Compound  Space group  Case  Functional  Remark  Electron affinity (EA) [eV]  expt.
BaSr2FeO5  Immm  (0 1 0) facet, 5.8 Å film  r²SCAN  -  4.48  -
mercuric fluoride (HgF2)  Fm-3m  (1 1 0) facet, 9.8 Å film  GGA-PBEsol  -  6.31  -
K2NaSbO4  I-4  (100) surface, 9.2 Å film  HISS+SOC  -  2.68  -
TaGaOCl4  -  point defect Br_Cl in a sheet, 1 in 16  HSE  -  4.72  -
HfSe2  R-3m  sheet, 2 layers  HSE06+D3  -  4.89  -
Cd2ZnWO6  P21/c  (0 1 0) facet, 8.2 Å film  r²SCAN  -  3.95  -
PoBiBr  P3m1  two-dimensional structure, 2 layers  r2SCAN+D3(BJ)  doubtful  3.72  -
Ga4GeSb2Te  I-42m  (1 0 0) facet, 9.0 Å film  r²SCAN  -  4.20  -
K2AgNiBr6  R-3  (10-10) facet, 6.3 Å film  HSE  doubtful  6.36  -
RhTeBr  -  S substituting for Br in a sheet, 1 in 12  r²SCAN  doubtful  5.07  -
In2GaTeSe2  Cm  two-dimensional structure, 2 layers  SG4  doubtful  4.01  -
C3N2H4I  C2/m  sheet, 2 layers  r2SCAN+D4  -  2.91  -
SrTiO3  R-3  (11-20) surface, 10.7 Å film  r2SCAN+D3(BJ)-ATM+SOC  -  2.01  SrTiO3 (perovskite, Pm-3m): electron affinity 4.1 eV
C2N2H5Cl  Cmc21  two-dimensional structure, 2 layers  rVV10  doubtful  3.46  -
half-Heusler LiZnAs  F-43m  (110) surface, 16.6 Å film  r2SCAN+D3(BJ)  -  2.78  -
CsMo3S3  P63/m  (0001) facet, 8.8 Å film  r²SCAN  -  3.98  -
MgCdZnSe3  P63mc  (10-10) surface, 10.8 Å film  LDA  -  4.38  -
δ-gallium selenide  -  two-dimensional structure, 3 layers  PBEsol+D3(BJ)  -  3.94  GaSe (phase not stated): electron affinity 3.35 eV
Ge2STe  P21/m  (0 1 0) facet, 6.0 Å film  r²SCAN  -  4.12  -
KBaHgSb  F-43m  (1 1 0) facet, 11.6 Å film  r2SCAN+rVV10  -  2.03  -
hexagonal YH3O3  -  (0001) facet, 8.7 Å film  r²SCAN  -  1.13  -
ScSeS  C2/m  (0 0 1) facet, 20.2 Å film  GGA-PBEsol  -  4.63  -
tungsten dichloride dioxide (WO2Cl2)  -  two-dimensional structure  HISS  -  5.92  -
CaY2Se4  Imma  (1 1 0) facet, 14.5 Å film  GGA-PBEsol  -  3.86  -